- Mg3O8V2 (Cmce): PBEsol energy of formation -2.7 eV/atom
- PdNiAu6 (I4/mmm): AM05 (remark: doubtful: it includes the strain energy of another functional's geometry) energy of formation 0.0 eV/atom
- MgPb4Se4Te (I4mm): PBEsol energy of formation -0.6 eV/atom
- PtS6Sn2 (P-3m1): r2SCAN+rVV10 energy of formation -0.6 eV/atom